Calculated properties

With GGA-PBEsol, we obtain for Fr$_2$Ni$_3$Te$_4$ (space group Fmmm) a calculated band gap of 0.33 eV.
Calculations on the (010) surface of B3PAsSb (space group Cm) (3.4 Å film) with r²SCAN yield an ionization potential of 5.52 eV.
Calculations on a Ra$_2$ZrO$_4$(100) slab (space group I4/mmm) (t$_{film}$ = 10.5 Å) with HSE06 yield a calculated band gap of 3.15 eV.
With GGA-PBEsol, we obtain for a FeCo$_5$Ga$_6$(001) slab (space group Immm) (t$_{film}$ = 6.0 Å) a density of states within about 0.2 eV of the Fermi level of 0.998 states/eV per atom and a largest spin moment on one atom of 2.144 μB.
Experimentally, Sc2S3 (Fddd) has a band gap of 2.78 eV. Calculations on scandium sesquisulfide (Sc$_2$S$_3$) (space group Fddd) with r2SCAN+D3(BJ) yield a calculated smallest direct gap of 1.332 eV.
With GGA-PBEsol, we obtain for a (101)-oriented film of Ti$_3$RuZn$_2$ (approx. thickness: 9 Å, orientation: {310} (parent cubic basis), substitution: Hf for outermost Ti) a work function of 3.86 eV.
With HSE06, we obtain for a La$_5$Ag$_4$Sn(110) slab (space group P4/mmm) (t$_{film}$ = 10.5 Å) a work function of 3.07 eV.
Calculations on a neutral O interstitial in Ta3S2 (space group I4/mmm) (25-atom cell, from the pure elements) with SOGGA (remark: doubtful: it includes the strain energy of another functional's geometry) yield a formation energy of -1.69 eV.
With WC, we obtain for Os2SiGe (space group P21) a median energy of the optical transitions of 2.671 eV.
With HLE16, we obtain for a V$_\text{Rb}^{0}$ center (next to 1 Au and 5 Br) in Rb$_4$AuBr$_3$ (space group Cmmm) (32-atom host supercell) a net spin moment of the cell of 1.001 μB and a largest spin moment on one atom of 0.202 μB.
With MACE-MPA-0 (machine-learned potential), we obtain for Ba4SbTe2Br (space group I4/mmm) a bulk modulus of 25 GPa.
Calculations on Sc$_3$AlSe$_4$Te$_2$ (space group C2) with rVV10 yield a hole mass (harmonic mean over directions) of 0.240 m_e.